First-principles data

Crystal & Space group & Case & Theory & Result \\
\hline
Mg3RhPt2In3 & P-62m & - & r²SCAN & reflectance at 450 nm 60 %; reflectance at 550 nm 64 %; reflectance at 633 nm 70 %; reflectance at 650 nm 71 % \\
Sr$_4$ZnTi$_3$O$_{12}$ & Im-3m & - & r²SCAN & reflectance dip wavelength 670 nm; dip reflectance 2 % \\
InSb$_2$Te$_4$ & R-3m & - & r²SCAN+rVV10 & elastic constant C$_{11}$ 64.0 GPa; elastic constant C$_{12}$ 32.2 GPa; elastic constant C$_{13}$ 24.7 GPa; elastic constant C$_{33}$ 37.6 GPa; elastic constant C$_{44}$ 20.3 GPa; elastic constant C$_{14}$ 10.5 GPa \\
CsNpGe2Br8 & R-3 & - & HSE & theoretical E$_g$ 3.03 eV \\
Tl$_3$PaU$_3$Te$_8$ & R-3m & - & r²SCAN+rVV10 & magnitude of the spin contribution to the protactinium magnetic moment in the presence of SOC 1.00 Bohr magnetons; magnitude of the spin contribution to the uranium magnetic moment in the presence of SOC 2.56 Bohr magnetons \\
Mg$_4$Ru$_2$GeSi & P-6m2 & - & r²SCAN & spectral extent of optical hyperbolicity 0.00 eV; average imaginary part of the interband relative permittivity (800–2500 nm) 15 \\
La$_6$Ir$_3$Pt & P2$_1$/m & - & r²SCAN & ρλ along the worst axis 39.3 ×10⁻¹⁶ Ω m² \\
Ce2Te4O11 & C2/c & - & r²SCAN+U & occupation n_5p per Te atom 1.9; mean energy of the filled tellurium 5p states measured from the valence band edge -6.39 eV; occupation n_2p per O atom 4.9; mean energy of the filled oxygen 2p states measured from the valence band edge -4.68 eV \\
Ba$_3$OsO$_6$ & P-1 & 189Os nuclear gamma resonance (NGR) spectrum & r²SCAN & Os isomer shift relative to a ¹⁸⁹Ir source -1.04 mm/s \\
Ca$_2$Si$_8$PoO$_{20}$ & I422 & - & r²SCAN & nearest-neighbour bond length d(Si–O) 1.59 angstrom; nearest-neighbour bond length d(Ca–O) 2.32 angstrom; nearest-neighbour bond length d(Po–O) 2.32 angstrom \\
BaLa4Se6 & Cmcm & - & r²SCAN+rVV10 & D(E$_F$) 0.34 per eV per atom \\
Li$_2$SiF$_6$ & P321 & - & r²SCAN & linear pressure coefficient of E$_g$ 116 meV/GPa; theoretical ∂E$_g$/∂(ln V) -6.10 eV; theoretical change in the smallest direct energy gap per unit volumetric strain -6.10 eV; bulk modulus under hydrostatic loading 52.5 GPa \\